crystal & system & method & remark & mean electrostatic potential at layer 2's atoms minus layer 1's (from the bottom) [mV] & electron transfer upward from layer 1 to layer 2 [×10¹² cm⁻²] & mean electrostatic potential at layer 3's atoms minus layer 2's (from the bottom) [mV] & electron transfer upward from layer 2 to layer 3 [×10¹² cm⁻²] & mean electrostatic potential at layer 4's atoms minus layer 3's (from the bottom) [mV] & electron transfer upward from layer 3 to layer 4 [×10¹² cm⁻²] \\
\hline
5-layer stack of WS2 in AbA CaC AcA BaB AbA stacking & site letters run upward through the stack, cations lowercase and anions uppercase & r²SCAN+rVV10 & not checked against measurements & 60.6 & -1.71 & 0.6 & 0.05 & 54.8 & -1.69 \\